Simulation summary

| crystal | space group | theory | bulk modulus K [GPa] |
|---|---|---|---|
| lithium thioindate | P3m1, trigonal | AM05 | 46 |
| Rb2K2Na4SeS3 | I4mm, tetragonal | PBEsol | 24 |
| Hf3TiCN3 | Pmmm | PET-OMAD-S (machine-learned potential) | 247 |
| PtPbPO6 | P312, trigonal | HSE06 | 142 |
| Cu2CdSnSe2S2 | Fmm2, orthorhombic | PBEsol | 68 |
| Cs2LiOCl | P4/mmm | PET-MAD-S 1.6 (machine-learned potential) | 26 |
| KSbTe2 | R-3m | PBEsol | 29 |
| HfGeSe | P4/nmm, tetragonal | PBEsol | 124 |
| GeBiSe3 | P-31m, trigonal | rVV10 | 29 |
| TiPtCu2 | P4/mmm | PBEsol | 184 |
| In2SSe2 | Imm2, orthorhombic | PBEsol | 24 |
| LaPdZn2Al | Imm2, orthorhombic | HSEsol | 87 |